Crystal, Space group, System, Functional, Remark, Result
InGaZnO4, "P2/m, monoclinic", "Al_Zn, Ga and Zn ordered in rows, charge +1, atom: Al with 5 O at 1.79 to 2.24 Å, part of the defect", PBEsol ΔSCF on r²SCAN geometries, "such values missed their lab check, which had only other elements", Al 2p binding energy minus that of aluminum substituting for gallium in charge state 0 0.56 eV
Rh(chd) adsorbed on Rh(111), -, "chd: 1,3-cyclohexadiene", rev-vdW-DF2, -, Bader charge on the adsorbate (net) 0.28 e; ΔΦ upon adsorption (1 adsorbate per 1.01 nm²) -1.15 eV; top harmonic vibrational frequency of the adsorbed species 3094 cm⁻¹